| formula | theory | remark | log₁₀(doping limit/cm⁻³) |
|---|---|---|---|
| Ge, doped with 10^20.2 cm⁻³ Ga, grown at 650 °C | VASP (PBEsol) | in holes, at the solubility limit | 20.80 |